DFT results

A Mn dopant on a Zr site in orthorhombic PbZrO3 was studied in r²SCAN, where its closest manganese–oxygen distance, charge state +3 equals 1.75 Å, its displacement of Mn from the lattice site in charge state +3 equals 0.14 Å, its closest manganese–oxygen distance, charge state 0 equals 1.90 Å, its displacement of Mn from the lattice site in charge state 0 equals 0.04 Å, its closest manganese–oxygen distance, charge state -1 equals 1.95 Å and its displacement of Mn from the lattice site in charge state -1 equals 0.01 Å.
Interstitial Mn in HfSiO4 (space group I41/amd) was studied in HSE, where its closest manganese–oxygen distance, charge state -2 equals 1.96 Å and its closest manganese–oxygen distance, charge state -3 equals 2.01 Å.
A Mn dopant on a W site in WO3 (space group P2_1/c, #14) was studied in HSE, where its closest manganese–oxygen distance, charge state +1 equals 1.77 Å, its displacement of Mn from the lattice site in charge state +1 equals 0.52 Å, its closest manganese–oxygen distance, charge state -2 equals 1.76 Å, its displacement of Mn from the lattice site in charge state -2 equals 0.08 Å, its closest manganese–oxygen distance, charge state -4 equals 1.87 Å and its displacement of Mn from the lattice site in charge state -4 equals 0.18 Å.